We ran DFT-HSE06 on YScP2O8 [I-4m2, tetragonal] (remark: doubtful: it includes the strain energy of another functional's geometry) and found that its mixing enthalpy with respect to I41/amd ScPO4 and I41/amd YPO4 is 18.53 meV per atom.